Simulation summary

Crystal  Space group  System  Theory  Result  expt.
Sc4SeTe4  C2/m, monoclinic  (101) slab  r2SCAN+rVV10  E_vac − EF 3.94 eV  -
NiAs-type AlAs  P63/mmc  -  phonons alone in r2SCAN, at 300 K  conduction-electron mean free path at 300 K calculated with r2SCAN plus any correction for spin-orbit interaction 9.8 nm; phonon-limited electrical resistivity at 300 K 38.65 μΩ-cm  -
Rb2CdGeTe4  I-42m  -  HSE06  theoretical Eg^dir 1.72 eV; density ρ 4.89 g/cm³; energy relative to the most stable decomposition products -1 meV per atom  -
Cd2Te3I2Br2  P-3m1  -  r2SCAN+rVV10  bulk modulus K 21 GPa  -
Cu2Se3Ti  C222, orthorhombic  temperature: 300  derived from AMSET without the carriers' screening of phonons (r2SCAN's bands fitted to HSE06's, with spin-orbit coupling), and from the phonons' Boltzmann equation (r2SCAN+rVV10)  peak p-type ZT at 600 K with the lattice thermal conductivity scaled from 300 K 0.63  -
ReTe2Zr6  P-62m, hexagonal  -  r2SCAN+rVV10  magnetic moment per atom 0.00 μB/atom  -
AsCdInMgSe2  P3m1, trigonal  -  r2SCAN  bulk modulus K 52 GPa  -
Al3Ca2  Cmcm, orthorhombic  -  r2SCAN+rVV10  theoretical band gap Eg 0.00 eV  -
AsSeY  Pnma, orthorhombic  -  r2SCAN  magnetic moment per atom 0.00 μB/atom  -
GaHoO3  Pnma, orthorhombic  -  harmonic phonons in HSE06 (as a correction to r2SCAN's)  average phonon frequency (HSE06) 341 1/cm; ZPE (HSE06) 63.4 meV per atom; lowest phonon frequency at cell-doubling wavevectors (HSE06, negative if imaginary) 69 1/cm; phonon ω_max (HSE06) 686 1/cm; one-dimensional root-mean-square displacement of oxygen at 0 K (HSE06) 0.0528 Å; average force constant of oxygen (HSE06) 203 N/m  -
Ag2AlInTe4  I-4, tetragonal  -  perturbation theory (r2SCAN)  high-frequency dielectric constant ε∞ used in the AMSET calculation 8.5  -
Li2Nb4O11  R-3c, rhombohedral  -  HSE06  optical dielectric constant 4.96; lowest zone-center optical phonon frequency -99 1/cm; highest zone-centre phonon wavenumber with the longitudinal-optical (LO) correction 914 1/cm  -
Al3GaN4  P-43m, cubic  (110) slab  r2SCAN  specific surface energy 2.40 J m⁻²  -
GeNb5Sb2  I4/mcm, tetragonal  (001) slab  r2SCAN+rVV10  specific surface energy 1.86 J m⁻²  -
As4CdZn  Pc, monoclinic  -  r2SCAN+rVV10  magnetic moment per atom 0.00 μB/atom  -
O11Y2Zr4  Cm, monoclinic  -  r2SCAN  density ρ 5.75 g/cm³; energy relative to the most stable decomposition products -9 meV per atom; cohesive energy 7.47 eV/atom  Zr0.8Y0.4O2.2 (alloy, cubic, Fm-3m): density 5.75 g/cm³ (single crystal, 298 K)
O4SnSr2  P4_2/ncm, tetragonal  -  r2SCAN  mean atomic volume 14.9 Å^3/atom  -
HfIr3Sc2  Cmmm, orthorhombic  -  r2SCAN  magnetic moment per atom 0.00 μB/atom  -
Ba6HgMn4O15  R32, rhombohedral  temperature: 300  Boltzmann equation in PET-OMat, on a structure that the potential relaxed and DFT didn't  off-diagonal fraction κOD/κL at 300 K (phonon Boltzmann transport, MLFF) 37.22 %; proportion of heat-carrying phonon scattering due to 4-phonon interactions at 300 K (Peierls-Boltzmann equation, machine-learning force field) 13.2 %; Λ50 at 300 K (phonon BTE, MLIP) 9.6 nm; κ_lat (a axis, 300 K, MLIP-BTE) 0.94 W m-1 K-1; κL along b at 300 K (BTE, MLIP) 0.94 W m-1 K-1; phonon thermal conductivity along the c axis at 300 K from the BTE with an ML potential 1.57 W m-1 K-1  -
Eu2Ag6Zn3In8  R-3m  -  r2SCAN  magnetic moment per atom 0.00 μB/atom  -
As2GeSe4  R-3m, rhombohedral  -  HSE06  theoretical band gap Eg 0.83 eV  -
O5Si2Tl2  P6_3/mmc, hexagonal  -  G0W0 from r2SCAN  Nv*K* (holes, G_0W_0) 3.0; hole mass mh at the G_0W_0 level (min. over directions) 1.63 mₑ; mh* (G0W0, heaviest direction) 4.22 mₑ; assured G₀W₀ valence-band complexity factor 3.0; assured DOS mass md* for holes from G₀W₀ 5.72 mₑ  -
LiZnBS3  Cc  -  r2SCAN, for one domain at 0 K  absolute c-axis piezoelectric strain coefficient d33 10.9 pC/N  -
MgO  Fm-3m  -  r2SCAN+rVV10  theoretical Eg^dir 5.70 eV  band gap 7.5 eV (cubic)
O2SnZn  Pbca, orthorhombic  (100) slab  r2SCAN  specific surface energy 0.07 J m⁻²  -
Re2TiW  R-3m, rhombohedral  (01-15) slab  r2SCAN  E_vac − EF 4.39 eV  -
B2BaHfO6  R-3, rhombohedral  -  r2SCAN  εs 12.8  -
Se2Si13  P-4m2, tetragonal  -  r2SCAN+rVV10  rigidity modulus 35 GPa; tensile modulus 87 GPa  -
TiAl5  Cmmm  (151) surface  r2SCAN  specific surface energy 1.09 J m⁻²  -
ThFe4Sb12  Im-3  temperature: 300  r2SCAN  relative weight of four-phonon processes in the scattering of heat-conducting phonons at 300 K (r2SCAN Boltzmann transport) 8.3 %  -
Al3N7Ti4  P3m1, trigonal  -  PBEsol with the coupling to phonons  electronic heat capacity coefficient γel 14.66 mJ/(mol K²)  -
As4Ge2MgZn  P222_1, orthorhombic  -  r2SCAN  r2SCAN electronic dielectric constant 11.83  -